Within DFT (PBE), neutral Mg_Ga in spinel MgGa₂O₄ (Fd3̄m, no. 227) (calculated in a cell of 28 atoms) is found to have a largest local magnetic moment (spin contribution) of 0.089 μB.
The (010) surface of TiTaNbC3 (Imm2) (8.8 Å film) was studied in DFT (PBEsol), where its mean nearest-neighbour distance equals 2.116 Å, its z_max − z_min of the slab's atomic positions equals 6.697 Å and its smallest interatomic separation equals 2.032 Å.